DFT results

(NH₂ + H)/AlN(101̄0) at full coverage (one NH₂ atop each surface Al, one H atop each surface N), band of the symmetric N-H stretch of NH2 bonded to Hf (2 modes per cell) at the reacting site after the step N-H* + N-Hf(NH2)3* → (N)2Hf(NH2)2* + NH3 (earlier: HfCl4 binds at N-H and loses Cl as HCl, then NH3 replaces the grafted group's Cl with NH2, releasing HCl (three times)), cell area 0.9 nm² by rev-vdW-DF2 (remark: the product may have lower forms) -> harmonic wavenumber (intensity-weighted mean) 3372 cm-1